Calculated properties

In₂W₃O₁₂ in P2₁3, cubic was studied in PBEsol, where its formation energy per atom equals -2.00 eV/atom. Within r2SCAN, a Ni₉SiTe₂(110) slab in I4/mmm, tetragonal (spin-unpolarized) is found to have a γ_surf of 1.05 J/m². Within the study of adsorption in HSE06 (starting from r2SCAN's structures), a Ti₂Mo₄ZnGeC₄(0001) slab in P-6m2, hexagonal is found to have a HSE06 adsorption energy of H of -0.94 eV. Within r2SCAN, NiCu₄Zn in Pmma, orthorhombic is found to have a crystal density of 9.11 g/cm3, an E_hull (compound itself excluded from the hull) of 19 meV/atom, a cohesion energy of 3.68 eV/atom and a DOS at the Fermi level of 0.29 per eV per atom. Within r2SCAN, Fe₃Pd in Pm-3n, cubic is found to have a K_0 of 173 GPa. YCo2Ga in Fm-3m was studied in r2SCAN, where its crystal density equals 7.43 g/cm3, its cohesion energy equals 4.23 eV/atom and its DOS at the Fermi level equals 0.592 per eV per atom. CdHfN₂ in R-3m, rhombohedral was studied in r2SCAN+rVV10, where its magnetic moment equals 0.00 μ_B/atom. CuMgTi₂O₆ in P-1, triclinic was studied in r2SCAN+U, where its magnetic moment equals 0.00 μ_B/atom.